Calculated properties

We ran r2SCAN+rVV10 on CsKCuSb (Cmcm, orthorhombic) and found that its 5p orbital population per Cs atom (occupied states) is 6.0, its mean energy of the filled cesium 5p states measured from the valence band edge is -10.11 eV, its 3p orbital population per K atom (occupied states) is 6.0, its mean energy of the filled potassium 3p states measured from the valence band edge is -15.06 eV, its 3d orbital population per Cu atom (occupied states) is 9.9 and its mean energy of the filled copper 3d states measured from the valence band edge is -2.21 eV.

We ran r2SCAN on La2RhZn4Ga3 (P-4m2, tetragonal) and found that its 3d orbital population per Zn atom (occupied states) is 9.9, its DOS-weighted average of E − E_F over occupied Zn 3d states is -7.39 eV, its 4s orbital population per Ga atom (occupied states) is 1.4, its DOS-weighted average of E − E_F over occupied Ga 4s states is -6.54 eV, its 4p orbital population per Ga atom (occupied states) is 2.9 and its DOS-weighted average of E − E_F over occupied Ga 4p states is -2.44 eV.

We ran r2SCAN on CrSn3(PO4)6 (R3, rhombohedral) and found that its 3d orbital population per Cr atom (occupied states) is 4.0, its mean energy of the filled chromium 3d states measured from the valence band edge is -4.27 eV, its 5s orbital population per Sn atom (occupied states) is 0.6, its mean energy of the filled tin 5s states measured from the valence band edge is -8.40 eV, its 5p orbital population per Sn atom (occupied states) is 0.9 and its mean energy of the filled tin 5p states measured from the valence band edge is -5.69 eV.

We ran r2SCAN+rVV10 on Rb3Y2NpTe6 (C2/m, monoclinic) and found that its 5s orbital population per Te atom (occupied states) is 1.7, its mean energy of the filled tellurium 5s states measured from the valence band edge is -10.52 eV, its 5p orbital population per Te atom (occupied states) is 4.8 and its mean energy of the filled tellurium 5p states measured from the valence band edge is -2.15 eV.